PBE0-D3(BJ)//ωB97X-D3(BJ) predicts that the gas-phase ion-pair formation e⁻ + InH(NH3) → In(NH3)⁺ + H⁻ + e⁻ (remark: not checked against measurements) has a thermochemical threshold at 0 K of 6.83 eV.
PBE0-D3(BJ)//ωB97X-D3(BJ) predicts that the gas-phase dissociative electron attachment e⁻ + Ru(allyl)I(CO) → RuI(CO)⁻ + allyl (remark: not checked against measurements) has a thermochemical threshold at 0 K of 0.62 eV.
ωB97M-V//ωB97X-D3(BJ) predicts that e + CF₂Br → Br + CF₂+ + 2e (dissociative ionization, gas phase) (remark: not checked against measurements) has a thermochemical threshold at 0 K of 12.66 eV.
CCSD(T)//ωB97X-D3(BJ) predicts that the gas-phase electron-impact dissociative ionization TiBr₄ + e⁻ → Br⁺ + TiBr₃ + 2e⁻ (remark: not checked against measurements; some of this molecule's thresholds have a large triples correction) has a thermochemical threshold at 0 K of 15.02 eV.
PBE0-D3(BJ)//ωB97X-D3(BJ) gives the gas-phase dissociative ionization e⁻ + BMe2Et → BMe2⁺ + C2H5 + 2 e⁻ (remark: not checked against measurements) a thermochemical threshold at 0 K of 10.17 eV.
r2SCAN-D4//ωB97X-D3(BJ) predicts that the gas-phase dissociative ionization e⁻ + RhCp(CO)(PMe3) → RhCp(CO)⁺ + PMe3 + 2 e⁻ (remark: not checked against measurements) has a thermochemical threshold at 0 K of 9.53 eV.
B2GP-PLYP-D3(BJ)//ωB97X-D3(BJ) predicts that the gas-phase dissociative electron attachment e⁻ + SbOCl2 → SbOCl⁻ + Cl (remark: not checked against measurements) has a thermochemical threshold at 0 K of -0.37 eV.
ωB97M-V//ωB97X-D3(BJ) gives the gas-phase dissociative ionization e⁻ + GeEt4 → GeEt3 + C2H5⁺ + 2 e⁻ (remark: not checked against measurements) a thermochemical threshold at 0 K of 11.27 eV.
r2SCAN-D4//ωB97X-D3(BJ) predicts that the gas-phase dissociative ionization e⁻ + Si2Me6 → SiMe3⁺ + SiMe3 + 2 e⁻ (remark: not checked against measurements) has a thermochemical threshold at 0 K of 9.42 eV.
CCSD(T)//ωB97X-D3(BJ) gives dissociative electron attachment to gas-phase SiOCl(OH) yielding SiCl(OH)⁻ + O (remark: not checked against measurements) a thermochemical threshold at 0 K of 5.13 eV.
ωB97M-V//ωB97X-D3(BJ) predicts that the gas-phase ion-pair formation e⁻ + BCl2(NEtMe) → BCl2⁻ + NEtMe⁺ (rearranged) + e⁻ (remark: not checked against measurements) has a thermochemical threshold at 0 K of 9.16 eV.
r2SCAN-D4//ωB97X-D3(BJ) gives the gas-phase ion-pair formation e⁻ + SiCl3(NHMe) → SiCl3⁻ + NHMe⁺ (rearranged) + e⁻ (remark: not checked against measurements) a thermochemical threshold at 0 K of 7.58 eV.
r2SCAN-D4//ωB97X-D3(BJ) gives the polar dissociation of gaseous Sn(SiH₃)₃ under electron impact (positive ion: rearranged Sn(SiH₃)₂⁺, negative ion: SiH₃⁻) (remark: not checked against measurements) a thermochemical threshold at 0 K of 8.01 eV.
r2SCAN-D4//ωB97X-D3(BJ) gives the gas-phase dissociative electron attachment e⁻ + AsCl2(NHMe) → AsCl2 + NHMe⁻ (remark: not checked against measurements) a thermochemical threshold at 0 K of 2.31 eV.
CCSD(T)//ωB97X-D3(BJ) predicts that the gas-phase dissociative ionization e⁻ + SnMe(CF3) → SnMe⁺ + CF3 + 2 e⁻ (remark: not checked against measurements) has a thermochemical threshold at 0 K of 9.28 eV.
ωB97M-V//ωB97X-D3(BJ) predicts that the gas-phase dissociative electron attachment e⁻ + HfCpF3 → HfCpF2⁻ + F (remark: not checked against measurements) has a thermochemical threshold at 0 K of 6.29 eV.
r2SCAN-D4//ωB97X-D3(BJ) gives the gas-phase dissociative ionization e⁻ + SnCl3(OMe) → SnCl2(OMe)⁺ + Cl + 2 e⁻ (remark: not checked against measurements) a thermochemical threshold at 0 K of 11.89 eV.
PBE0-D3(BJ)//ωB97X-D3(BJ) predicts that the gas-phase dissociative ionization e⁻ + Ru(allyl)Cl(CO) → Ru(allyl)(CO)⁺ + Cl + 2 e⁻ (remark: not checked against measurements) has a thermochemical threshold at 0 K of 10.98 eV.
ωB97M-V//ωB97X-D3(BJ) gives the gas-phase electron-impact dissociative ionization PbH₃ + e⁻ → H⁺ + PbH₂ + 2e⁻ (remark: not checked against measurements) a thermochemical threshold at 0 K of 14.82 eV.
r2SCAN-D4//ωB97X-D3(BJ) gives the gas-phase dissociative electron attachment e⁻ + GeCl3(NEtMe) → GeCl3 + NEtMe⁻ (remark: not checked against measurements) a thermochemical threshold at 0 K of 2.22 eV.
PBE0-D3(BJ)//ωB97X-D3(BJ) predicts that the gas-phase ion-pair formation e⁻ + SiMe2I → SiMeI⁺ + CH3⁻ + e⁻ (remark: not checked against measurements) has a thermochemical threshold at 0 K of 10.73 eV.
ωB97M-V//ωB97X-D3(BJ) gives e + SiF₃ → F + SiF₂+ + 2e (dissociative ionization, gas phase) (remark: not checked against measurements) a thermochemical threshold at 0 K of 15.06 eV.
B2GP-PLYP-D3(BJ)//ωB97X-D3(BJ) predicts that the gas-phase electron-impact dissociative ionization WCl₂Br₃ + e⁻ → Br⁺ + WCl₂Br₂ + 2e⁻ (remark: not checked against measurements) has a thermochemical threshold at 0 K of 13.96 eV.
CCSD(T)//ωB97X-D3(BJ) predicts that the gas-phase dissociative electron attachment e⁻ + In(Me-amd) → In + Me-amd⁻ (Me-amd: N,N'-dimethylacetamidinato) (remark: not checked against measurements) has a thermochemical threshold at 0 K of 1.55 eV.